Simulation summary

barium orthothiosilicate (space group #11) was studied in r2SCAN+rVV10, where its rms displacement along one axis at 298 K (Ba) equals 0.113 Å, its rms displacement along one axis at 298 K (Si) equals 0.099 Å and its rms displacement along one axis at 298 K (S) equals 0.115 Å.
Within r2SCAN, γ-trilithium vanadate is found to have a rms displacement along one axis at 298 K (Li) of 0.113 Å, a rms displacement along one axis at 298 K (V) of 0.076 Å and a rms displacement along one axis at 298 K (O) of 0.096 Å.
Within r2SCAN, RbBaPO4 (space group Pnma) is found to have a rms displacement along one axis at 298 K (Rb) of 0.110 Å, a rms displacement along one axis at 298 K (Ba) of 0.094 Å, a rms displacement along one axis at 298 K (P) of 0.082 Å and a rms displacement along one axis at 298 K (O) of 0.112 Å.
Tl5K3Br8 (space group #166) was studied in r2SCAN+rVV10, where its rms displacement along one axis at 298 K (K) equals 0.179 Å, its rms displacement along one axis at 298 K (Tl) equals 0.189 Å and its rms displacement along one axis at 298 K (Br) equals 0.188 Å.